DFT results

Compound	Space group	Case	Theory	Remark	ΔE_sub [eV]
Ta3Ti3Ge4	C2	point defect Si_Ge (site 2 of 3), 1/12 substitution	r2SCAN	-	-0.5
RhNb	Pmma	point defect Ag_Rh (site 1 of 2), 1/12 substitution	PBEsol	-	1.6
Mg4LaY	F-43m	In substituting for Mg, 1 in 32	LDA	doubtful: it includes the strain energy of another functional's geometry	-0.9
Zr3TiTe8	-	Cl substituting for Te (next to 1 Ti and 2 Zr) in a sheet, 1 in 24	HSE06	doubtful: it includes the strain energy of another functional's geometry	-0.9
Ga3Co13	Amm2	point defect Al_Ga (next to 11 Co and 1 Ga), 1/6 substitution	r2SCAN	doubtful: it includes the strain energy of another functional's geometry	-0.5
spinel CdIn2O4	Fd-3m	Cu substituting for In, 1 in 8	PBEsol	-	3.6
In3N2P	P1	point defect Ge_N (site 3 of 4), 1/8 substitution	HSE06	doubtful: it includes the strain energy of another functional's geometry	1.0
Co2VNbGe2	Pm	point defect Fe_Co (site 1 of 8), 1/16 substitution	r2SCAN	-	1.2
InPbCsCl6	P312	point defect Au_Pb, 1/6 substitution	r2SCAN	doubtful: it includes the strain energy of another functional's geometry	3.3
CuPt2Mo4Nb	P-4m2	point defect Ag_Cu, 1/4 substitution	MACE-MPA-0 (machine-learned potential)	-	0.7
CoLa6Te2	P31m	point defect Ba_La (13-fold site), 1/18 substitution	r2SCAN+SOC	doubtful: it includes the strain energy of another functional's geometry	0.4
Ga6N3P2As	C222	point defect S_P, 1/4 substitution	LDA	doubtful: it includes the strain energy of another functional's geometry	-0.1
HgNaRb2F6	Fm-3m	point defect Ag_Hg, 1/4 substitution	r2SCAN+SOC	doubtful: it includes the strain energy of another functional's geometry	0.2
neodymium phosphide (NdP)	Fm-3m	point defect Sc_Nd, 1/16 substitution	PBEsol	doubtful	0.1
rock-salt PbTe	Fm-3m	V substituting for Pb, 1 in 16	PBEsol	-	1.5
Ga4NiSc	P21/m	point defect In_Ga (2-fold site), 1/16 substitution	PBEsol	-	0.6
calcium sulphate (CaSO4)	I41/a	point defect In_Ca, 1/8 substitution	HSE06	doubtful: it includes the strain energy of another functional's geometry	6.3
strontium yttrium oxide (SrY2O4)	Cmcm	point defect Na_Sr, 1/4 substitution	r2SCAN+D3(BJ)	doubtful: it includes the strain energy of another functional's geometry	5.0
InSc3Y2N6	Pmmm	point defect Si_In, 1/4 substitution	r2SCAN+D3(BJ)-ATM	-	-0.4
ZnCoZr2	P4/mmm	point defect Mg_Zn, 1/8 substitution	r2SCAN	-	1.0
alpha-titanium	P63/mmc	point defect Au_Ti, 1/36 substitution	HSE06	-	-0.5
CuBS2	I-42d	Se substituting for Cu, 1 in 8	SOGGA11	doubtful	3.7
PtTeSe4	C2/m	point defect Sb_Se (2-fold site), 1/24 substitution	rVV10	-	-0.2
Zn6Hg2S5Se3	R3m	point defect Te_Se (site 1 of 3), 1/9 substitution	PET-OMat-S (machine-learned potential)	-	0.7
ZnNiHfMg	F-43m	point defect In_Mg, 1/8 substitution	r2SCAN+SOC	-	-0.3
CuRhTi6	Fmmm	point defect Ag_Cu, 1/4 substitution	MACE-MPA-0 (machine-learned potential)	-	0.5
Bi2IrMg6	P31m	point defect Mn_Ir, 1/6 substitution	r2SCAN+rVV10	-	1.6
InPdCoHf	F-43m	point defect Cu_Pd, 1/8 substitution	PET-OMat-S (machine-learned potential)	-	1.0
In3GaAs2Sb2	Amm2	Al substituting for In (site 2 of 2), 1 in 12	WC	doubtful: it includes the strain energy of another functional's geometry	-0.4
Ru2MoTi3	P4/mmm	point defect Ag_Ru, 1/8 substitution	PET-OMat-S (machine-learned potential)	-	1.8
spinel VMg2O4	-	point defect Si_Mg, 1/8 substitution	r2SCAN	-	1.0
Al2Ga4PAs5	R3	point defect Se_As (site 2 of 3), 1/20 substitution	PBEsol+D3(BJ)	doubtful: it includes the strain energy of another functional's geometry	0.3